First-principles data

a-InGaZnO4, O atom (neighbours Ga at 1.79 Å (which has 4 O), Ga at 1.85 Å (3 O), Zn at 1.95 Å (4 O); 3.06 Å from the defect) at an O vacancy holding one H (charge 0; as H on metal; the missing O was bonded to 1 Ga and 2 Zn; nearest metals Zn at 1.8 Å, Ga at 1.9 Å, Zn at 2.0 Å, Zn at 2.7 Å and Zn at 3.3 Å) by r2SCAN (remark: a learned potential made the glass; it may ionize in a larger cell; this form is never the stable one in HSE06) → s contribution to the local spin moment in the PAW sphere 0.009 electrons, l = 1 projected spin population in the atom's PAW augmentation sphere 0.036 electrons